Computed values

[PBEsol (partly with r2SCAN force constants) + T-matrix and Boltzmann transport] germanium, B interstitial defect (Bᵢ), 1×10²⁰ cm⁻³ of defects in the -1 charge state, neglecting phonon-carrier scattering (remark: the same calculation in r2SCAN missed its lab check on dopants that give free carriers; rough, as its electronic state depends on the k-points; the host's gap nearly or wholly closes in this functional; sensitive to a small gap between the defect's levels): κ_L at 200 K = 34.7 W/mK, κ_L at 400 K = 20.3 W/mK, κ_L at 600 K = 14.4 W/mK
[rev-vdW-DF2] interstitial palladium within the layer of free-standing single-layer 2H-MoSe₂: stable charge state at midgap Fermi level = 0.00 e
[r2SCAN+rVV10 on rescaled r2SCAN geometries] rhodium aluminide (Pm-3m, No. 221), He interstitial defect (Heᵢ), most stable position, referenced to gas-phase He (remark: not checked against measurements): energy of solution ΔE_sol (ZPE not included) = 5.58 eV, impurity solution energy after r2SCAN zero-point correction = 5.70 eV
[PBEsol on HSE06 geometries] α-quartz SiO2 (P3221), Mg on Si's site next to interstitial Cu, charge +2, spin 3/2, about C1 symmetry, nucleus: Si with 4 O at 1.59 to 1.68 Å, 1.68 Å from the atom with the most spin: site spin magnetisation (Voronoi-cell integration) = -0.012 electrons